Calculated properties

Formula & Case & Method & Remark & Result \\
\hline
bixbyite indium(III) oxide & Ni interstitial, charge state +4 & r²SCAN & - & nickel–oxygen distance for the 6 closest oxygen neighbors 1.92 Å; longitudinal force constant ΦL(Ni–O) for the 6 O atoms nearest to Ni 7.1 eV/Å² \\
(OH + H)/Si(100)-(2×1) (one pair per dimer, all OH on one side of the row) & C atom (in a molecule with no bond to the surface; bonded to 3 F and C) of intact adsorbed CF3COOH, adsorbed at a surface density of 0.85 × 10¹⁴ per cm² & r2SCAN ΔSCF on r2SCAN+rVV10 geometries & not checked against measurements; the surface is metastable, as it has a lower form; at best metastable, as a reacted form is lower; less sure, as electrons probably drifted into a level that the hole pulls down & C 1s core-level shift (CLS) from the line of C with bonds to 3 F and to C in gas-phase CF3COOH -1.63 eV; core-hole screening contribution to the C 1s binding energy shift with respect to C bound to 3 F and another C in gaseous CF3COOH -1.34 eV \\
amorphous oxide of In and Ga in the atomic ratio 1:1 & In atom (bonded to 6 O; 3.92 Å from the defect) at two interstitial H from a split H2 (charge 0; as one H on metal and a hydroxyl; the metals nearest to either H are In at 1.8 Å, Ga at 2.3 Å, In at 2.7 Å, In at 2.7 Å and In at 2.8 Å) & r²SCAN & such values missed their lab check, which had only other elements; a learned potential made the glass & nuclear quadrupole interaction constant C_Q(¹¹⁵In) -462 MHz; quadrupolar asymmetry 0.07 \\
m-hafnia & complex of the H interstitial and Si on the Hf site, total magnetic moment 0 μB for q = +1 and 1 μB for q = 0 & DD-r2SCAN & one charge is never the lowest (negative U); such values missed their lab check & E(q = +1, Req of q = 0) − E(q = +1, Req of q = +1) 3.10 eV \\